cubic LiTaIrAl (F-43m), neutral antisite tantalum on the lithium sublattice (Ta_Li), 32-atom cell, from the pure elements / r2SCAN+rVV10 / E_form 2.24 eV
TaNbMo2S8 (Pmm2), neutral Ta-on-Mo antisite (site 2 of 2), 24-atom cell, from the pure elements / LDA (remark: doubtful: it includes the strain energy of another functional's geometry) / E_form -0.79 eV
triclinic Fe8CoPt5Ni2 (P1), close pair / r2SCAN / shortest Co···Co pair distance d_min 2.729 Å
orthorhombic CuAlSnSe4 (Imma), neutral copper self-interstitial (Cu_i), 28-atom cell / LDA / calculated HOMO-LUMO energy gap ΔEHL 0.000 eV